Within r²SCAN, S substituting for Si at the coincidence interface of tetragonal MoSi2(110) with Ta-terminated WC-type TaN(0001) (substituting on the most open Si site, one solute atom per 0.71 nm², matched at 4:9 surface cells, rotated by 0.1°, TaN strained by 2.8% and 2.5%) (remark: not checked against measurements; an idealized interface, with no sites tried inside the TaN) is found to have a segregation energy E_seg (zero: solute substituting in bulk MoSi2, negative: bound) of -0.13 eV.
Sulfur substituting for oxygen paired with indium substituting for hafnium (SO–InHf) in monoclinic hafnium oxide (space group P21/c, no. 14) (charge -1, on the O site with 3 Hf at 2.04 to 2.14 Å) was studied in r²SCAN, where its Bader charge of one Hf atom 3.9 Å from the defect center equals 2.64 e, its Bader charge of one O atom 4.5 Å from the defect center equals -1.36 e and its Bader charge of one O atom 4.8 Å from the defect center equals -1.29 e.
Within HSE06, silicon substituting for indium paired with molybdenum substituting for indium (SiIn–MoIn) in bixbyite indium oxide (charge +2, spin 1, on the In site with 6 O at a mean 2.19 Å and the In site with 6 O at a mean 2.19 Å, about C1 symmetry, nucleus: In with 6 O at 2.16 to 2.33 Å, 3.41 Å from the atom with the most spin) is found to have a ¹¹⁵In nuclear quadrupole coupling constant of 180 MHz, an EFG asymmetry parameter η of 0.42, a net spin within the atom's Voronoi cell of 0.007 electrons, an integrated s spin density inside the atomic PAW sphere of 0.006 electrons, a p-projected spin magnetization within the atom's PAW sphere of 0.002 electrons and an atomic d spin population ρ_d (PAW sphere) of 0.001 electrons.
An In atom (with a share of the trapped electrons; neighbours O at 2.18, 2.24, 2.30 and 2.30 Å; nearest metal Zn at 3.05 Å; 1.75 Å from the defect) at an O vacancy (charge 0; the missing O was bonded to 2 In and 1 Zn; nearest metals In at 1.7 Å, In at 2.2 Å, Zn at 2.4 Å, In at 3.0 Å and In at 3.1 Å) in amorphous In-Ga-Zn-O (In:Ga:Zn = 2:1:3) was studied in r²SCAN ΔSCF (remark: not checked against measurements; a learned potential made the glass), where its E_B(In 3d) − ⟨E_B(In 3d, defect-free film)⟩ equals -0.32 eV.
Ni_i migration in MgO (magnesium oxide) (path: the lowest for long-range travel, charge +2) was studied in PBEsol (remark: a rival form or path lies close; the supercell may bias an open shell's anisotropy; not checked against measurements), where its minimum ∂E_m/∂ε_biax over orientations, (001) plane, tensile strain positive equals -268 meV/%, its strain derivative of the migration barrier for biaxial strain in the (001) plane (tensile positive), maximum over orientations equals 126 meV/%, its lowest (signed) strain coefficient of the migration energy among orientations, under uniaxial tension along [110] equals -139 meV/% and its max. dE_m/dε over orientations (uniaxial stress ∥ [110], tensile ε > 0) equals 59 meV/%.
Within PBE0-D3(BJ)/SMD//B3LYP-D4 with 12 explicit outer waters, the ionization of [Zr(C2H3O2)2(OH)2(H2O)] in water to its conjugate base [Zr(C2H3O2)2(OH)3]⁻ and H⁺ (ligand, in any protonation state: acetate) (remark: the same calculation in ωB97M-V/SMD missed its lab check; the method's mean absolute error on like measurements is 2.2 log units) is found to have a pK_a at 25 °C of 4.2.
Scandium substituting for aluminum paired with magnesium substituting for aluminum (ScAl–MgAl) in AlN (aluminum nitride) (charge 0, spin 1/2, about Cs symmetry, nucleus: N with 4 Al at 1.89 Å, 2.9 Å from the atom with the most spin, mean of 2 alike) was studied in HSE06, where its isotropic part of the nitrogen-14 hyperfine tensor equals 2.65 MHz, its dipolar hyperfine coupling T of ¹⁴N (A∥ = A_iso + 2T) equals 3.11 MHz, its ¹⁴N quadrupole coupling constant e²qQ/h equals 0.36 MHz, its EFG asymmetry parameter η equals 0.25, its net spin within the atom's Voronoi cell equals 0.055 electrons and its integrated s spin density inside the atomic PAW sphere equals 0.002 electrons.
an N vacancy near the interface of SiO2 on Si3N4 (model 2) (1.2 Å into the amorphous Si3N4 from interface 2, at a site bonded to 3 Si) was studied in HSE06 (remark: one site in one model; a metastable level; the defect moves or rebonds away from this site; this method missed its lab check; includes rebonding), where its E − E_V of amorphous Si3N4 for the vertical 0 → +1 transition equals 0.66 eV, its reorganization energy in the final charge state, q = 0 → +1 equals 2.26 eV and its 1D configuration coordinate offset ΔQ, charge states +1/0 equals 12.8 amu^½ Å.
Within HSE06, V_O + H near the interface of m-HfO2(001) on amorphous SiO2 (0.2 Å into the monoclinic HfO2 from interface 1) (remark: one site in one model; the defect moves or rebonds away from this site; the passivant doesn't stay bonded at the defect; includes a wider rearrangement of the stack; its depth differs with its charge; not checked against measurements) is found to have a hydrogen binding energy (positive when bound, relative to the free atom) for a charge-conserving reaction at q = +2 of 0.42 eV, a binding energy (positive if bound) relative to a free H atom (Fermi level at the VBM of monoclinic HfO2) of 5.10 eV and a binding energy (positive if bound) relative to a free H atom (Fermi level at mid-gap of monoclinic HfO2) of 2.26 eV.
An O atom (bonded to 1 In and 2 Ga; 2.57 Å from the defect) at an O vacancy (charge +2; the missing O was bonded to 2 In, 1 Ga and 1 Zn; nearest metals Zn at 2.2 Å, In at 2.3 Å, In at 2.3 Å, Ga at 2.9 Å and Ga at 3.2 Å) in amorphous In-Ga-Zn-O (In:Ga:Zn = 1:3:2) was studied in r²SCAN (remark: such values missed their lab check; a learned potential made the glass), where its ¹⁷O quadrupole coupling constant (C_Q) equals 4.21 MHz and its EFG asymmetry parameter η equals 0.36.
Within r²SCAN, a Zn atom (bonded to 4 O; 3.11 Å from the defect) at interstitial H (charge -1; as a hydroxyl; nearest metals Zn at 2.5 Å, In at 2.7 Å, In at 2.8 Å, In at 3.0 Å and Zn at 3.1 Å) in amorphous In-Ga-Zn-O (In:Ga:Zn = 2:1:2) (remark: such values missed their lab check; a learned potential made the glass; metals trap two of the electrons, and in HSE06 such forms are almost never as stable as charge +1; includes a lasting rearrangement of the glass) is found to have a QCC C_Q for Zn-67 of -25.8 MHz and an EFG asymmetry parameter η of 0.41.
HCO on the (0001) face of ruthenium precovered by N,N′-dimethylacetamidinate at 3.1 per nm² (1.59 nm² cell, Me-amd: N,N'-dimethylacetamidinate) was studied in r²SCAN+rVV10//rev-vdW-DF2 (remark: the same calculation in rev-vdW-DF2 missed its lab check on clean surfaces; an adsorbed state may be short-lived), where its formation energy (gas-phase references: CH4, H2O, H2) equals 1.38 eV.
MoO2Cl2/Cl-covered GaN(0001), 3 Cl per 4 top Ga (coverage 0.95 per nm², intact) was studied in r²SCAN+rVV10 (remark: not checked against measurements; distant slab atoms move, so it may depend on the cell's size; the slab has an unscreened polarization field), where its binding energy to the surface (negative if bound) equals -0.71 eV.
Within LAK on r²SCAN geometries, an O atom (bonded to 2 Ga and 1 Zn; 3.88 Å from the defect) at an O vacancy holding one H (charge -1; as H on metal; the missing O was bonded to 2 In, 1 Ga and 1 Zn; nearest metals Zn at 1.9 Å, In at 2.3 Å, In at 2.3 Å, Ga at 2.5 Å and In at 3.4 Å) in amorphous In-Ga-Zn-O (In:Ga:Zn = 1:2:1) (remark: such values missed their lab check; a learned potential made the glass; it may ionize in a larger cell; metals trap two of the electrons, and in HSE06 such forms are almost never as stable as charge +1) is found to have a ¹⁷O quadrupole coupling constant (C_Q) of 4.43 MHz.
the aqueous reaction HF + H16Ge10 (SMILES [GeH2]1[GeH]2[GeH2][GeH]3[GeH2][GeH]1[GeH2][GeH]([GeH2]2)[GeH2]3) → H17FGe10 (SMILES [F][GeH2][GeH]1[GeH2][GeH]2[GeH2][GeH2][GeH2][GeH]([GeH2]1)[GeH2]2) (undissociated molecules at 1 mol/L in pure water, no explicit solvent) was studied in ωB97M-V/C-PCM//B3LYP-D4 (remark: checked against only a few measurements), where its ΔG of reaction (25 °C) equals 24.4 kJ/mol.
Silicon on a lattice site paired with boron on a lattice site (SiGe–BGe) in Ge (germanium) (at the measured lattice, charge -1, C3v symmetry, local vibrational mode: the 3rd highest of 4, 2-fold degenerate) was studied in r²SCAN, where its harm. freq. equals 357 cm-1, its vibrational wavenumber in the harmonic approximation using a cell with 64 sites and a single k point equals 349 cm-1 and its wavenumber ν̃ in the harmonic approximation (Si-30 replacing Si-28 on the defect's Si site) equals 348 cm-1.
a Ge dangling bond with three Ge back-bonds in the near-interface region of Ge(111) covered by GeO2 (1.0 Å into the Ge from interface 1, total charge 0, reaction: Ge• + H2 → Ge-H + H) was studied in RPBE + transition-state theory with a kT/h prefactor (remark: one path at one site in one model; the released atom ends up bonded, not free; may include a change elsewhere in the stack; not checked against measurements), where its log10(k_rev/s⁻¹) with zero-point energy correction at 125 °C equals 5.1 and its log10(k_rev/s⁻¹) with zero-point energy correction at 400 °C equals 8.5.
Within LAK on r²SCAN geometries, a Ga atom (bonded to 4 O; 3.94 Å from the defect) at an O vacancy (charge +2; the missing O was bonded to 3 Ga; nearest metals Ga at 1.6 Å, Ga at 2.2 Å, Ga at 2.6 Å, Ga at 3.3 Å and Ga at 3.4 Å) in amorphous Ga-Zn oxide (Ga:Zn = 5:1) (remark: such values missed their lab check; a learned potential made the glass; includes a lasting rearrangement of the glass) is found to have a ⁷¹Ga NMR quadrupolar coupling parameter C_Q of 12.1 MHz.
Within PBEsol on HSE06 geometries, Ga on Hf's site next to W on Hf's site in HfZrO4 (space group Pc) (polar orthorhombic phase, Hf and Zr in alternate (001) planes, charge -1, spin 1, about C1 symmetry, nucleus: Hf with 7 O at 2.04 to 2.26 Å, 3.53 Å from the atom with the most spin) (remark: hardly checked against measurements for such a metal; the isotropic part lacks core polarization) is found to have an A_iso(¹⁷⁷Hf) of 4.71 MHz and a dipolar ¹⁷⁷Hf hyperfine coupling constant T (A∥ = a_iso + 2T) of 0.30 MHz.
Within r²SCAN+rVV10//rev-vdW-DF2, the reaction Ni(CH2CHCH2)2* → Ni(CH2CHCH2)(CH2CHCH)* + H* on Ni/Si-terminated NiSi(111) precovered with 2.6 N(CH3)2 per nm² (1.16 nm² cell) (remark: the same calculation in rev-vdW-DF2 missed its lab check on clean surfaces' barriers; the layer rearranges into a higher form than its reference, and a lower one may exist; it binds differently on the clean surface) is found to have an E_TS(covered) − E_TS(clean), both relative to the gas phase of 1.18 eV.
Within DD-r²SCAN, sulfur substituting for oxygen paired with nitrogen substituting for oxygen (SO–NO) in alpha-quartz silica (in its lowest form at each charge) (remark: not checked against measurements) is found to have a relaxation volume in charge state -1 with the Fermi level at the valence band maximum of 25.7 Å³, a relaxation volume for q = -1, E_F at the CBM of 5.0 Å³, a ∂E^f/∂ε_biax, (001) plane, tensile ε > 0, q = -1, E_F = VBM of -119 meV/%, a lowest slope of formation energy vs. tensile strain among defect orientations, uniaxial stress along [100], charge -1, Fermi level at the valence band maximum of -77 meV/% and a maximum strain derivative of the defect formation energy over orientations, uniaxial tension along [100], charge state -1, Fermi level at the VBM of -29 meV/%.
Within PBEsol, layered hexagonal (held flat) Al0.75Sc0.25N with Mg on 4.17% of the cation sites and Si on 4.17% of the cation sites (stress-free, one quasi-random Al32Sc12Si2Mg2N48 cell) (remark: not checked against measurements) is found to have an a of 3.405 Å and a lattice constant c of 4.237 Å.
An O atom (bonded to 1 In and 2 Ga; 3.37 Å from the defect) at an O vacancy holding two H (charge 0; as two H on metals; the missing O was bonded to 3 Ga; nearest metals Ga at 2.0 Å, Ga at 2.1 Å, Ga at 2.5 Å, Ga at 3.4 Å and In at 3.5 Å) in amorphous In-Ga oxide (In:Ga = 1:5) was studied in LAK on r²SCAN geometries (remark: such values missed their lab check; a learned potential made the glass), where its ¹⁷O quadrupole coupling constant (C_Q) equals 5.70 MHz.
Within PBEsol ΔSCF on r²SCAN+rVV10 geometries, a C atom (bonded to 3 C and Hf; one of 2 alike) of intact adsorbed Hf(MeCp)2Me(OMe) on (-111)-oriented monoclinic ZrO2 after surface hydroxylation (4.5 × 10¹⁴ OH/cm² in bridging sites) (coverage 0.75 per nm²) (remark: not checked against measurements) is found to have a core-level C 1s binding-energy shift (relative to C bonded to 3 C and Hf in gaseous Hf(MeCp)2Me(OMe)) of -0.66 eV.